1. zinc-blende GaAs (space group F-43m), N on As's site next to Si on Ga's site, charge 0, spin 1/2, about Cs symmetry, nucleus: Ga with 1 N at 2.16 Å and 3 As at 2.50 to 2.51 Å, 3.34 Å from the atom with the most spin, mean of 2 alike: DD-PBE0 on HSE06 geometries (remark: this charge is never the stable one; probably depends on the cell's size; the isotropic part lacks core polarization) ⁶⁹Ga isotropic hyperfine coupling 528 MHz, axial hyperfine coupling constant b of ⁶⁹Ga (with A∥ = a + 2b) 6.39 MHz
2. gallium nitride (GaN), Al<sub>Ga</sub>–Ca<sub>Ga</sub> pair, charge +1, spin 1, about C1 symmetry, nucleus: Ga with 4 N at 1.92 to 1.96 Å, 1.96 Å from the atom with the most spin, mean of 2 alike: HSE06 (remark: the isotropic part lacks core polarization) ⁶⁹Ga isotropic hyperfine coupling -50.8 MHz, axial hyperfine coupling constant b of ⁶⁹Ga (with A∥ = a + 2b) 0.97 MHz
3. β-gallium oxide (space group C2/m, #12), Mo<sub>Ga</sub> defect, charge 0, spin 3/2, on the Ga site with 6 O at a mean 2.00 Å, about Cs symmetry, nucleus: Ga with 4 O at 1.82 to 1.86 Å, 3.4 Å from the atom with the most spin, mean of 2 alike: PBEsol on HSE06 geometries (remark: the isotropic part lacks core polarization) ⁶⁹Ga isotropic hyperfine coupling 29.3 MHz, axial hyperfine coupling constant b of ⁶⁹Ga (with A∥ = a + 2b) 0.94 MHz